Within PET-OMat-S (machine-learned potential), Hf replacing Y (Hf_Y) (6-fold site) in InN2Y3 [P6_3/mmc] (substituted fraction x = 1/18) is found to have a ΔE_sub of 0.23 eV.
Within hybrid DFT (HSE06), Fe replacing Mg (Fe_Mg) in La2MgN2 [I4/mmm] (substituted fraction x = 1/5) is found to have a ΔE_sub of -0.18 eV.
Mo replacing Cd (Mo_Cd) in chalcopyrite cadmium tin arsenide (substituted fraction x = 1/8) was studied in AM05 (remark: doubtful: it includes the strain energy of another functional's geometry), where its ΔE_sub equals 2.12 eV.
Y replacing Ba (Y_Ba) in BaCaO2 [Pnma] (substituted fraction x = 1/8) was studied in r2SCAN+D3(BJ) (remark: doubtful: it includes the strain energy of another functional's geometry), where its ΔE_sub equals 0.46 eV.
Cr replacing vanadium (Cr_V) in AgGaV [P4/nmm] (substituted fraction x = 1/8) was studied in optPBE-vdW, where its ΔE_sub equals 0.22 eV.
Nb replacing S (Nb_S) in sulfuric anhydride [P2_1/c] (substituted fraction x = 1/8) was studied in DFT (PBEsol) (remark: doubtful: it includes the strain energy of another functional's geometry), where its ΔE_sub equals -3.12 eV.
Mo replacing Ti (Mo_Ti) (next to 4 Ga and 8 Ti) in GaTi2 [Cmcm] (substituted fraction x = 1/24) was studied in DFT (r2SCAN), where its ΔE_sub equals -0.11 eV.
Within rVV10, Bi replacing Se (Bi_Se) (site 5 of 5) in Hf4S5Se5Zr [Cm] (substituted fraction x = 1/10) is found to have a ΔE_sub of 2.54 eV.